Calculated properties

[r²SCAN+rVV10//rev-vdW-DF2] Ni(CH2CCH2)Cp adsorbed on Ni-terminated δ-Ni2Si(100) (axes b < a < c) (remark: the same calculation in rev-vdW-DF2 missed its lab check): formation energy (against Ni(s), CH4(g) and H2(g)) = 8.15 eV
[DD-PBE0 on HSE06 geometries] zinc-blende BN, boron–nitrogen divacancy (V_B–V_N), charge +2, spin 1, about C3v symmetry, nucleus: B with 4 N at 1.53 to 1.58 Å, 1.53 Å from the atom with the most spin, mean of 3 alike: isotropic ¹¹B hyperfine coupling a = -8.02 MHz, axial ¹¹B hyperfine coupling b (A∥ = a + 2b) = 1.11 MHz, net spin on the atom (in its Voronoi cell) = -0.007 electrons
[HSE06 on r²SCAN geometries] ZnO (P63mc), Mg on Zn's site at the prismatic stacking fault on (11-20), with a shift of 1/2[1-101], charge 0 (remark: not checked against measurements): segregation energy (on the site nearest the fault plane, negative if bound) = 0.037 eV, segregation energy (on the lowest site near the fault, negative if bound) = -0.015 eV
[ωB97M-V/SMD//B3LYP-D4] first transition state in the aqueous cleavage of the Si-O bond of SiH2(OH)-OSiH3 (a cluster model of hydrogen silsesquioxane) by water (helped by H3PO4), 3 further explicit waters, etchant at 1 mol/L, associative path; at this point: Si-O forms: Si-O Wiberg bond order (bond to the leaving group) = 0.65, intrinsic atomic orbital charge on the central Si = 1.35 e, intrinsic atomic orbital charge on the leaving O = -1.01 e, Si-O Wiberg bond order (forming bond) = 0.17
[harmonic transition-state theory on r²SCAN+rVV10//rev-vdW-DF2] Ti(NH₂)Cl(a) → TiCl(a) + NH₂(a), TiN(100), N/Ti termination (remark: the same calculation in rev-vdW-DF2 missed its lab check on barriers): log10 of the forward rate constant in s⁻¹ (200 °C) = -8.0, log10 of the forward rate constant in s⁻¹ (300 °C) = -4.4, log10 of the forward rate constant in s⁻¹ (400 °C) = -1.8, log10 of the backward rate constant in s⁻¹ (300 °C, per site at unit coverages) = 10.8
[r²SCAN+rVV10//rev-vdW-DF2] *CH₃NC(CH₃)NCH → *CH₃NC(CH₃)NC + *H over Cu(111) (remark: not checked against measurements): reaction energy (each species adsorbed separately) = 0.12 eV
[DFT-HSE06] Si, complex formed by an Au substitutional and F in an interstitial position (Au_Si–Fᵢ), charge -1, spin 1/2, about Cs symmetry, nucleus: Si with 4 Si at 2.34 to 2.37 Å, 5.93 Å from the atom with the most spin, mean of 2 alike (remark: sensitive to the k-mesh; the isotropic part lacks core polarization): isotropic ²⁹Si hyperfine coupling a = -27.4 MHz, axial ²⁹Si hyperfine coupling b (A∥ = a + 2b) = -3.16 MHz
[DFT-PBEsol] SrAuCd (Pnma, orthorhombic), r2SCAN-relaxed structure, b < a < c: product ρλ of resistivity and mean free path (constant mean free path, along a) = 21.0 ×10⁻¹⁶ Ω m², product ρλ of resistivity and mean free path (constant mean free path, along b) = 14.5 ×10⁻¹⁶ Ω m², product ρλ of resistivity and mean free path (constant mean free path, along c) = 21.0 ×10⁻¹⁶ Ω m², product ρλ of resistivity and mean free path (constant mean free path, from the conductivity's mean over directions) = 18.2 ×10⁻¹⁶ Ω m²